| Crystal | Space group | Case | Method | Remark | Calculated band gap [eV] | observed |
|---|---|---|---|---|---|---|
| CsTaAs2O8 | C2/m | - | HSE06 | - | 5.05 | - |
| AgCu | P21/m | - | TM | - | 0.00 | - |
| Mg3Pd4Ga2 | P-3m1 | +2.4% (0001) biaxial strain | optB86b-vdW | - | 0.00 | - |
| Ag3AsS4 (silver thioarsenate) | Pmn2_1 | at 1.5 gigapascals | PBEsol | - | 0.49 | - |
| KInBr3 | R-3 | - | PBEsol | - | 1.20 | - |
| Li2HgGeS2Se2 | Fmm2 | +1% (001) biaxial strain | SCAN+rVV10 | - | 1.38 | - |
| C6H7NO3 | P2_1/m | - | LDA | - | 3.36 | - |
| RbYO2 | R-3m | strained +1.12% in shear between [11-20] and [1-100] | GLLB-SC | - | 7.29 | - |
| Y2PdAu3Ga4 | P-4m2 | - | HSE06 | - | 0.00 | - |
| NpMn2Si2 | I4/mmm | - | HSE06 | - | 0.00 | - |
| NiPdAuZn3 | I4/mmm | -1.5% (110) biaxial strain | HSEsol | - | 0.00 | - |
| Y3Zn2Ga | P-3m1 | +2.4% (0001) biaxial strain | HSE06 | - | 0.00 | - |
| SnCd5SeTe5 | Cm | - | HSE06 | - | 0.00 | - |
| Sc2Co3Ir3B4 | P6/mmm | - | PBEsol+DMFT | - | 0.00 | - |
| RbVN2 | Fd-3m | - | HSE06 | - | 1.31 | - |
| AuCd-type NbPt | - | strained +2.4% in shear between [010] and [001] | OFR2 | - | 0.00 | unstrained NbPt (phase not stated): band gap = 0 eV (a metal, no gap) |
| ZrTi2MoZn2 | Cmmm | +3% [001] uniaxial strain, lateral dimensions fixed | r2SCAN+SOC | - | 0.00 | - |
| LiNaAl2Se4 | Amm2 | - | M06-SX | - | 3.04 | - |
| K3Rb3H4F2 | C2 | - | r²SCAN | - | 3.95 | - |
| Pd4AgCuAl2 | R-3m | - | r²SCAN | - | 0.00 | - |
| cadmium silicon phosphide chalcopyrite | - | - | HSE12s | - | 1.97 | band gap = 2.1 eV (chalcopyrite, 300 K) |
| Nb2Re2S5Te3 | P3m1 | - | PBEsol+DMFT | - | 0.00 | - |
| KNaTl2Cl8 | I-4 | -3% [100] uniaxial strain, lateral dimensions fixed | HSE06 | - | 3.44 | - |
| MnTe2 | R-3m | -0.8% biaxial strain in the (0001) plane | PBEsol+DMFT | - | 0.00 | - |
| HfNi2Ru4Zn | Amm2 | -1.5% (001) biaxial strain | PBEsol | - | 0.00 | - |
| Be3CdHg3S7 | R3m | +0.5% [0001] uniaxial strain | HSE06 | - | 1.16 | - |
| Ni6PtPd | Cm | - | PBEsol+DMFT | - | 0.00 | - |
| ordered In0.4Ga0.6P | Cm | - | r²SCAN | - | 1.61 | In0.4Ga0.6P (alloy, F-43m): optical gap = 1.85 eV (continuous film 3-3.5 nm thick on GaP(111), ion-implanted and annealed, light absorption edge extrapolation) |
| C10H10O2S2 | C2/c | +1.5% (010) biaxial strain | rVV10 | - | 3.35 | - |
| Hf2PtS2Se4 | Cm | -1% uniaxial strain along [001] | GW (G0W0@PBEsol) | - | 1.45 | - |
| β-cristobalite silicon dioxide | I-42d | +2.4% (100) biaxial strain, out-of-plane dimension fixed | optB88-vdW | - | 5.37 | unstrained SiO2 (phase not stated): band gap = 9.0 eV (300 K) |
| GaCoF6 | R-3 | +0.75% uniaxial strain along [0001] | v2-sregTM | doubtful: the run may have ended in a false, metastable or unconverged electronic or spin state | 0.00 | - |